| formula | system | method | closest Ta-Rh separation at the solute atom [Å] | Bader charge on the Ta solute atom [e] | Voronoi volume V<sub>V</sub> of solute Ta [Å^3] |
|---|---|---|---|---|---|
| Ta impurity at the Σ9 (221)[1-10] symmetric tilt grain boundary in face-centered cubic Rh | most stable site, one solute atom per 0.87 nm² | r²SCAN | 2.64 | 1.64 | 13.9 |